DFT results

Within r2SCAN+SOC, Pt$_2$CuLi in Pmmm, orthorhombic (keeping the Pt$_2$CuZn lattice) is found to have a density of states within about 0.2 eV of the Fermi energy of 0.754 states/eV per atom and a Fermi velocity averaged over the Fermi surface of 3.735 10⁵ m/s.

HfRuNiZn in Pmmm was studied in HISS, where its density of states within about 0.2 eV of the Fermi energy equals 0.171 states/eV per atom and its Fermi velocity averaged over the Fermi surface equals 5.076 10⁵ m/s.

HfTaIn$_4$ in P4/mmm, tetragonal ((001)-plane biaxial strain: -2%) was studied in DFT-HSE06, where its density of states within about 0.2 eV of the Fermi energy equals 0.319 states/eV per atom, its strain energy equals 11.71 meV per atom and its direction-averaged in-plane stress σ$_{ip}$ (positive for tension) equals -4.321 GPa.

SnPb$_3$CGe$_3$ in P3m1, trigonal was studied in sX-LDA, where its density of states within about 0.2 eV of the Fermi energy equals 0.196 states/eV per atom.

Within DFT-r2SCAN, Co$_2$NbSi$_3$ in P-4m2, tetragonal is found to have a density of states within about 0.2 eV of the Fermi energy of 0.427 states/eV per atom.

NiIn4Cu2 in I4/mmm was studied in DFT-HSE06, where its density of states within about 0.2 eV of the Fermi energy equals 0.235 states/eV per atom.

Within DFT-HSE06, ScNi$_4$Pb in Cmmm, orthorhombic is found to have a density of states within about 0.2 eV of the Fermi energy of 0.587 states/eV per atom, a G$_H$ of 51.22 GPa, an aggregate Young's modulus Y (VRH) of 137.0 GPa, a Hill-averaged Poisson ratio of 0.338, a longitudinal sound speed in the polycrystalline material of 4.786 km/s and a v$_t$ (polycrystal) of 2.369 km/s.

ordered Mg$_{0.5}$Cd$_{0.5}$Ag in Fm-3m, cubic was studied in OFR2, where its density of states within about 0.2 eV of the Fermi energy equals 0.260 states/eV per atom and its Fermi velocity averaged over the Fermi surface equals 13.72 10⁵ m/s.